When an In atom (bonded to 5 O; 3.64 Å from the defect) at interstitial H (charge +1; as a hydroxyl; nearest metals Zn at 2.3 Å, Zn at 2.4 Å, Zn at 2.5 Å, Ga at 2.6 Å and In at 2.9 Å) in amorphous InGaZnO4 quenched at 3 K/ps is calculated with r2SCAN meta-GGA (remark: such values missed their lab check, which had only other elements; a learned potential made the glass; includes a lasting rearrangement of the glass), the ¹¹⁵In quadrupolar coupling constant C_Q is -251 MHz and the electric field gradient asymmetry parameter is 0.34.

When a beryllium substitutional on molybdenum in 2H-molybdenum ditelluride is calculated with r2SCAN+rVV10 with HSE06 band edges (remark: not converged with the cell's size; a charge may not be stable), the transition level ε(0/-) measured from the VBM is 0.64 eV and the transition level ε(0/-) measured down from the CBM is 0.55 eV.

When an O atom (bonded to 1 In and 2 Ga; 3.93 Å from the defect) at an O vacancy holding two H (charge 0; as two H on metals; the missing O was bonded to 1 In and 2 Ga; nearest metals Ga at 1.6 Å, Ga at 2.1 Å, In at 2.4 Å, Ga at 3.2 Å and Ga at 3.6 Å) in non-crystalline In-Ga oxide of metal composition In:Ga = 1:5 is calculated with HSE06 on r2SCAN geometries (remark: such values missed their lab check; a learned potential made the glass), the ¹⁷O NMR quadrupolar coupling parameter C_Q is 5.38 MHz.

We ran harmonic transition-state theory on optB88-vdW//rev-vdW-DF2 on the reaction SiH3N(CH3)2* → N(CH3)2* + SiH3* on Si-terminated PtSi(011) (axes b < a < c) precovered with 3.8 N(CH3)2 per nm² (cell cross-section 1.58 nm^2) (remark: the same calculation in rev-vdW-DF2 missed its lab check on clean surfaces' barriers; may be too fast, as any rise to the separated fragments isn't counted) and found that its log10(kf/s⁻¹) at 200 °C is 7.8, its log10(kf/s⁻¹) at 300 °C is 8.7 and its log10(kf/s⁻¹) at 400 °C is 9.3.

When the pre-reaction complex of the gas-phase protolysis Ga(CH3)F2 + HF → GaF3 + CH4 (in the singlet electronic state) is calculated with ωB97X-D3(BJ), the S_rel (298 K, 1 bar, separated reactants as zero) is -122.7 J/(mol K) and the Hirshfeld partial charge summed over the first reactant's atoms is -0.07 e.

We ran r2SCAN-D4/SMD//B3LYP-D4 with no outer waters on the aqueous conversion of [TaO(C6H4NO2)(OH)3]⁻ (distorted octahedral, singlet, ligand bound by 1 carboxyl O and 1 ring N) to [Ta(C6H4NO2)(OH)5]⁻ (pentagonal bipyramidal, singlet, ligand bound by 1 carboxyl O and 1 ring N) (balanced by liquid water; ligand, in any protonation state: picolinate) (remark: not checked against measurements) and found that its change in standard Gibbs free energy at 25 °C is 20.7 kJ mol⁻¹.

We ran rev-vdW-DF2 on bilayer GaSe (parallel, AbbA BccB stacking) (biaxially strained by -4%, stacking written from the bottom layer up, anion sites capitalized) (remark: not checked against measurements; sensitive to the choice of valence shells) and found that its vertical separation between the closest atomic planes of neighboring layers is 3.290 Å.

When the aqueous cleavage of the Ge-Si bond of GeH(SiH3)(OH)-SiH3 (a cluster model of SiGe) by HF2⁻ with NH4⁺ (3 further explicit waters, etchant at 1 mol/L, its parts already together, direct path with no adduct) is calculated with LC-ωPBE-D3(BJ)/SMD//B3LYP-D4 (remark: this method missed its lab check), the G_rel of the reactant complex (RC) at 25 °C, with the infinitely separated reactants set to zero is 25.1 kJ mol⁻¹, the free-energy barrier from the separated reactants at 25 °C for forming Ge–F and breaking Ge–Si with 2 H transfers is 151.0 kJ mol⁻¹ and the Gibbs free energy change from the separated reactants to the product complex at 25 °C is -4.7 kJ mol⁻¹.

When the reaction Ta(CH3)3Cl2* → Ta(CH3)2Cl2* + CH3* on Si-terminated TaSi2(10-12) precovered with 3.9 N(CH3)2 per nm² (1.53 nm² cell) is calculated with r2SCAN+rVV10//rev-vdW-DF2 (remark: the same calculation in rev-vdW-DF2 missed its lab check on clean surfaces' barriers; the layer rearranges into a higher form than its reference, and a lower one may exist; getting through the layer probably has a higher barrier; it binds differently on the clean surface), the ETS(covered) − ETS(clean), both relative to the gas phase is 2.59 eV.

We ran HSE06 ΔSCF on r2SCAN+rVV10 geometries on a surface Al atom (bonded to 3 N, and to C of the adsorbate; 0.1 Å above the adsorbate-free surface's top heavy atom) beside the adsorbed product of the step ZnEt2 → ZnEt* + Et* on bare AlN (10-10) substrate (adsorbate coverage of 1.08 per nm²) (remark: its lab check passed, but had no case like this; the product may have lower forms) and found that its Al 2p3/2 binding energy shift relative to the substrate peak is 0.02 eV.

When O on As's site in zinc-blende AlAs (F-43m) (net spin 0 μB at charge +1 and 1 μB at charge 0) is calculated with HISS (remark: such barriers missed their lab check, and real ones can be far lower), the hole capture barrier Eb (classical, CCD, initial charge state q = 0) is 0.71 eV and the Eb (Marcus), hole capture, q = 0 is 0.66 eV.

When Si–N bond cleavage by aqueous HF2⁻ in the silicon nitride cluster model SiF3-NHSiF3 (microsolvated by 3 extra waters, 1 mol/L etchant, associative route) is calculated with ωB97M-V/SMD//B3LYP-D4 (remark: this method missed its lab check; ωB97M-V's Si-N barriers are far below those from measured etch rates), the gas-phase electronic contribution to ΔG‡ at 25 °C is 95.9 kJ mol⁻¹, the continuum solvation component of the Gibbs free energy barrier at 25 °C is -57.1 kJ mol⁻¹, the ΔZPE term of the free-energy barrier ΔG‡ at 25 °C is -4.5 kJ mol⁻¹, the finite-temperature enthalpy correction to the Gibbs free energy barrier (without ZPVE) at 25 °C is -0.1 kJ mol⁻¹ and the entropic component of the activation free energy (−TΔS, 25 °C) is 1.4 kJ mol⁻¹.